First-principles data

At the binary-encounter-Bethe (BEB) theory on Hartree-Fock orbitals with an ωB97M-V threshold level, gaseous Zr(NMe2)3(OSiH3) (name: tris(dimethylamido)(siloxo)zirconium) (remark: not checked against measurements) shows an electron-impact ionization rate coefficient (Maxwellian electrons, kT = 2 eV) of 1.2e-15 m³/s, an electron-impact ionization rate coefficient (Maxwellian electrons, kT = 3 eV) of 7.6e-15 m³/s, an electron-impact ionization rate coefficient (Maxwellian electrons, kT = 5 eV) of 4.4e-14 m³/s and an electron-impact ionization rate coefficient (Maxwellian electrons, kT = 10 eV) of 2.2e-13 m³/s.
According to binary-encounter-Bethe (BEB) theory on G0W0 levels//ωB97X-D3(BJ), gaseous Te(vinyl)2 (name: divinyltellurium) (remark: not checked against measurements) has an electron-impact ionization rate coefficient (Maxwellian electrons, kT = 2 eV) of 1.1e-15 m³/s, an electron-impact ionization rate coefficient (Maxwellian electrons, kT = 3 eV) of 6.4e-15 m³/s, an electron-impact ionization rate coefficient (Maxwellian electrons, kT = 5 eV) of 3.2e-14 m³/s and an electron-impact ionization rate coefficient (Maxwellian electrons, kT = 10 eV) of 1.4e-13 m³/s.
At the binary-encounter-Bethe (BEB) theory on G0W0 levels//ωB97X-D3(BJ) level, gaseous Co(MeCp) (name: (methylcyclopentadienyl)cobalt) (remark: not checked against measurements) shows an electron-impact ionization rate coefficient (Maxwellian electrons, kT = 2 eV) of 1.4e-15 m³/s, an electron-impact ionization rate coefficient (Maxwellian electrons, kT = 3 eV) of 7.3e-15 m³/s, an electron-impact ionization rate coefficient (Maxwellian electrons, kT = 5 eV) of 3.5e-14 m³/s and an electron-impact ionization rate coefficient (Maxwellian electrons, kT = 10 eV) of 1.5e-13 m³/s.
According to binary-encounter-Bethe (BEB) theory on Hartree-Fock orbitals with an ωB97M-V threshold, gaseous WCl5(thf) (name: pentachloro(tetrahydrofuran)tungsten) (remark: not checked against measurements; its ionization threshold is unsure) has an electron-impact ionization rate coefficient (Maxwellian electrons, kT = 2 eV) of 4.9e-16 m³/s, an electron-impact ionization rate coefficient (Maxwellian electrons, kT = 3 eV) of 4.5e-15 m³/s, an electron-impact ionization rate coefficient (Maxwellian electrons, kT = 5 eV) of 3.3e-14 m³/s and an electron-impact ionization rate coefficient (Maxwellian electrons, kT = 10 eV) of 1.9e-13 m³/s.
According to binary-encounter-Bethe (BEB) theory on G0W0 levels//ωB97X-D3(BJ), gaseous CuS (name: copper monosulfide) (remark: not checked against measurements) has an electron-impact ionization rate coefficient (Maxwellian electrons, kT = 2 eV) of 4e-16 m³/s, an electron-impact ionization rate coefficient (Maxwellian electrons, kT = 3 eV) of 2.6e-15 m³/s, an electron-impact ionization rate coefficient (Maxwellian electrons, kT = 5 eV) of 1.3e-14 m³/s and an electron-impact ionization rate coefficient (Maxwellian electrons, kT = 10 eV) of 5.8e-14 m³/s.
According to binary-encounter-Bethe (BEB) theory on G0W0 levels//ωB97X-D3(BJ), gaseous OCH2CF3 (name: 2,2,2-trifluoroethoxyl radical) (remark: not checked against measurements) has an electron-impact ionization rate coefficient (Maxwellian electrons, kT = 2 eV) of 3.4e-17 m³/s, an electron-impact ionization rate coefficient (Maxwellian electrons, kT = 3 eV) of 4.6e-16 m³/s, an electron-impact ionization rate coefficient (Maxwellian electrons, kT = 5 eV) of 4.8e-15 m³/s and an electron-impact ionization rate coefficient (Maxwellian electrons, kT = 10 eV) of 3.7e-14 m³/s.
At the binary-encounter-Bethe (BEB) theory on G0W0 levels//ωB97X-D3(BJ) level, gaseous MoO(Me-amd)2 (name: bis(N,N'-dimethylacetamidinato)oxomolybdenum) (remark: not checked against measurements) shows an electron-impact ionization rate coefficient (Maxwellian electrons, kT = 2 eV) of 2.7e-15 m³/s, an electron-impact ionization rate coefficient (Maxwellian electrons, kT = 3 eV) of 1.4e-14 m³/s, an electron-impact ionization rate coefficient (Maxwellian electrons, kT = 5 eV) of 6.7e-14 m³/s and an electron-impact ionization rate coefficient (Maxwellian electrons, kT = 10 eV) of 3e-13 m³/s.
According to binary-encounter-Bethe (BEB) theory on G0W0 levels//ωB97X-D3(BJ), gaseous InMe(PH3) (name: methyl(phosphine)indium) (remark: not checked against measurements) has an electron-impact ionization rate coefficient (Maxwellian electrons, kT = 2 eV) of 1.2e-15 m³/s, an electron-impact ionization rate coefficient (Maxwellian electrons, kT = 3 eV) of 6.2e-15 m³/s, an electron-impact ionization rate coefficient (Maxwellian electrons, kT = 5 eV) of 2.9e-14 m³/s and an electron-impact ionization rate coefficient (Maxwellian electrons, kT = 10 eV) of 1.2e-13 m³/s.
According to binary-encounter-Bethe (BEB) theory on G0W0 levels//ωB97X-D3(BJ), gaseous TiMeCl (name: chloro(methyl)titanium) (remark: not checked against measurements) has an electron-impact ionization rate coefficient (Maxwellian electrons, kT = 2 eV) of 5.3e-16 m³/s, an electron-impact ionization rate coefficient (Maxwellian electrons, kT = 3 eV) of 3.6e-15 m³/s, an electron-impact ionization rate coefficient (Maxwellian electrons, kT = 5 eV) of 2e-14 m³/s and an electron-impact ionization rate coefficient (Maxwellian electrons, kT = 10 eV) of 9.2e-14 m³/s.
At the binary-encounter-Bethe (BEB) theory on Hartree-Fock orbitals with an ωB97M-V threshold level, gaseous W(CO)4(thf) (name: tetracarbonyl(tetrahydrofuran)tungsten) (remark: not checked against measurements) shows an electron-impact ionization rate coefficient (Maxwellian electrons, kT = 2 eV) of 1.6e-15 m³/s, an electron-impact ionization rate coefficient (Maxwellian electrons, kT = 3 eV) of 8.3e-15 m³/s, an electron-impact ionization rate coefficient (Maxwellian electrons, kT = 5 eV) of 3.9e-14 m³/s and an electron-impact ionization rate coefficient (Maxwellian electrons, kT = 10 eV) of 1.8e-13 m³/s.
At the binary-encounter-Bethe (BEB) theory on G0W0 levels//ωB97X-D3(BJ) level, gaseous InCl3(NH3) (name: amminetrichloroindium) (remark: not checked against measurements) shows an electron-impact ionization rate coefficient (Maxwellian electrons, kT = 2 eV) of 3.7e-16 m³/s, an electron-impact ionization rate coefficient (Maxwellian electrons, kT = 3 eV) of 3.5e-15 m³/s, an electron-impact ionization rate coefficient (Maxwellian electrons, kT = 5 eV) of 2.4e-14 m³/s and an electron-impact ionization rate coefficient (Maxwellian electrons, kT = 10 eV) of 1.2e-13 m³/s.
According to binary-encounter-Bethe (BEB) theory on G0W0 levels//ωB97X-D3(BJ), gaseous CF2BrI (name: bromodifluoroiodomethane) (remark: not checked against measurements) has an electron-impact ionization rate coefficient (Maxwellian electrons, kT = 2 eV) of 3.5e-16 m³/s, an electron-impact ionization rate coefficient (Maxwellian electrons, kT = 3 eV) of 2.9e-15 m³/s, an electron-impact ionization rate coefficient (Maxwellian electrons, kT = 5 eV) of 1.8e-14 m³/s and an electron-impact ionization rate coefficient (Maxwellian electrons, kT = 10 eV) of 9.2e-14 m³/s.
According to binary-encounter-Bethe (BEB) theory on G0W0 levels//ωB97X-D3(BJ), gaseous SiMe2(SH) (name: dimethyl(sulfanyl)silicon) (remark: not checked against measurements) has an electron-impact ionization rate coefficient (Maxwellian electrons, kT = 2 eV) of 6.9e-16 m³/s, an electron-impact ionization rate coefficient (Maxwellian electrons, kT = 3 eV) of 4.4e-15 m³/s, an electron-impact ionization rate coefficient (Maxwellian electrons, kT = 5 eV) of 2.5e-14 m³/s and an electron-impact ionization rate coefficient (Maxwellian electrons, kT = 10 eV) of 1.1e-13 m³/s.
According to binary-encounter-Bethe (BEB) theory on Hartree-Fock orbitals with an ωB97M-V threshold, gaseous TeCl(NiPr2) (name: chloro(diisopropylamido)tellurium) (remark: not checked against measurements) has an electron-impact ionization rate coefficient (Maxwellian electrons, kT = 2 eV) of 9e-16 m³/s, an electron-impact ionization rate coefficient (Maxwellian electrons, kT = 3 eV) of 6.1e-15 m³/s, an electron-impact ionization rate coefficient (Maxwellian electrons, kT = 5 eV) of 3.6e-14 m³/s and an electron-impact ionization rate coefficient (Maxwellian electrons, kT = 10 eV) of 1.8e-13 m³/s.
At the binary-encounter-Bethe (BEB) theory on G0W0 levels//ωB97X-D3(BJ) level, gaseous SnHEt3 (name: triethylhydridotin) (remark: not checked against measurements) shows an electron-impact ionization rate coefficient (Maxwellian electrons, kT = 2 eV) of 6.2e-16 m³/s, an electron-impact ionization rate coefficient (Maxwellian electrons, kT = 3 eV) of 5.1e-15 m³/s, an electron-impact ionization rate coefficient (Maxwellian electrons, kT = 5 eV) of 3.3e-14 m³/s and an electron-impact ionization rate coefficient (Maxwellian electrons, kT = 10 eV) of 1.7e-13 m³/s.
According to binary-encounter-Bethe (BEB) theory on G0W0 levels//ωB97X-D3(BJ), gaseous CH2FBr (name: bromofluoromethane) (remark: not checked against measurements) has an electron-impact ionization rate coefficient (Maxwellian electrons, kT = 2 eV) of 1.6e-16 m³/s, an electron-impact ionization rate coefficient (Maxwellian electrons, kT = 3 eV) of 1.4e-15 m³/s, an electron-impact ionization rate coefficient (Maxwellian electrons, kT = 5 eV) of 9.6e-15 m³/s and an electron-impact ionization rate coefficient (Maxwellian electrons, kT = 10 eV) of 5.1e-14 m³/s.